Task: estimate the HSE06 result for rhombohedral CdPb₂Zn₂Se₅ (R3m, No. 160).
Answer: formation energy -0.61 eV per atom

Q: What does HSE06 give for SrCd5O6 (C2/m)?
A: The formation energy is -1.33 eV per atom.

Q: What does r2SCAN give for PbGaAlS4 (P4/nbm)?
A: The formation energy is -0.98 eV per atom.

Q: What does HSE06 give for Au2CdGeSe2Te2 (C2) (remark: doubtful: it includes the strain energy of another functional's geometry)?
A: The formation energy is -0.21 eV per atom.

Q: What does PBEsol give for monoclinic AlIn₃NP₂As (Pm, No. 6)?
A: The formation energy is -0.14 eV per atom.

Q: What does r2SCAN give for orthorhombic W₄Pd (Fmmm, No. 69)?
A: The formation energy is 0.08 eV per atom.

Q: What does LDA give for trigonal Mg₃Zn₃S₅Se (P3m1, No. 156) (remark: doubtful: it includes the strain energy of another functional's geometry)?
A: The formation energy is -1.12 eV per atom.

Task: estimate the vdW-DF3-opt2 result for trigonal Ta₄CP₂N (P3̄m1, No. 164).
Answer: formation energy -0.84 eV per atom

Task: estimate the LDA result for tetragonal LaCoGe₃ (I4mm, No. 107).
Answer: formation energy -0.63 eV per atom

Q: What does SCAN+rVV10 give for VSiW (I4mm)?
A: The formation energy is -0.21 eV per atom.

Task: estimate the WC result for orthorhombic Au₄InSn₃ (Pmm2, No. 25) (remark: doubtful: it includes the strain energy of another functional's geometry).
Answer: formation energy -0.24 eV per atom

Q: What does MACE-MPA-0 (machine-learned potential) give for trigonal CaScCu₂Ga₂ (P3̄m1, No. 164)?
A: The formation energy is -0.45 eV per atom.

Task: estimate the OFR2 result for monoclinic ordered BeTe₀.₂₅S₀.₇₅ (Pm, No. 6) (remark: doubtful: it includes the strain energy of another functional's geometry).
Answer: formation energy -0.82 eV per atom

Task: estimate the LDA+SOC result for trigonal K₂LiIrH₆ (P3̄m1, No. 164).
Answer: formation energy -0.57 eV per atom

Q: What does rev-vdW-DF2 give for tetragonal Ag₄IrCu (I422, No. 97)?
A: The formation energy is 0.35 eV per atom.

Q: What does HSE06 give for tetragonal TaFeIr₂ (I4̄m2, No. 119) (remark: not the ground state)?
A: The formation energy is -0.50 eV per atom.

Q: What does PBEsol+D3(BJ) give for tetragonal SrCaZnN₂ (I4mm, No. 107) (remark: doubtful: it includes the strain energy of another functional's geometry)?
A: The formation energy is -0.74 eV per atom.

Task: estimate the rMS-RPBEl result for trigonal LaAgSeS (P3m1, No. 156).
Answer: formation energy -1.29 eV per atom

Q: What does r2SCAN+SOC give for hexagonal GaSi₅ (P6̄m2, No. 187)?
A: The formation energy is 0.63 eV per atom.

Q: What does r2SCAN give for monoclinic Cu₂MgSnSSe₃ (Cm, No. 8)?
A: The formation energy is -0.65 eV per atom.

Task: estimate the r2SCAN-L result for hexagonal W₃V₂C₅ (P6̄m2, No. 187).
Answer: formation energy -0.20 eV per atom

Q: What does optB88-vdW give for rhombohedral InGaSSe₂ (R3m, No. 160)?
A: The formation energy is -0.62 eV per atom.

Task: estimate the TM result for orthorhombic ZrV₃C₂N₂ (Pmmm, No. 47) (remark: doubtful: it includes the strain energy of another functional's geometry).
Answer: formation energy -0.90 eV per atom

Task: estimate the optPBE-vdW result for cubic CmPd₂ (Fd3̄m, No. 227) (remark: not the ground state).
Answer: formation energy -0.78 eV per atom

Task: estimate the LDA result for LiTaOsGe (F-43m).
Answer: formation energy -0.38 eV per atom

Q: What does SevenNet-l3i5 (machine-learned potential) give for tetragonal Co₂B (dicobalt boride) (I4/mcm, No. 140)?
A: The formation energy is -0.28 eV per atom.

Q: What does PBEsol give for tetragonal BaNi₂Pb₂O₇ (I4/mmm, No. 139) (remark: not the ground state)?
A: The formation energy is -1.06 eV per atom.

Task: estimate the RPA@r2SCAN result for hexagonal ordered LaCl₁.₅I₁.₅ (P6̄, No. 174) (remark: doubtful: it includes the strain energy of another functional's geometry).
Answer: formation energy -2.28 eV per atom

Q: What does r2SCAN give for tetragonal CaAg₂Se₂ (I4/mmm, No. 139)?
A: The formation energy is -0.85 eV per atom.

Q: What does RPA@r2SCAN give for hexagonal BaCaBiH (P6̄m2, No. 187)?
A: The formation energy is -0.87 eV per atom.

Task: estimate the HSE06 result for triclinic ordered Mg₀.₅Zn₀.₅Se₀.₃₇₅S₀.₆₂₅ (P1, No. 1).
Answer: formation energy -1.22 eV per atom

Task: estimate the r2SCAN result for TlMgScCl6 (P312).
Answer: formation energy -2.09 eV per atom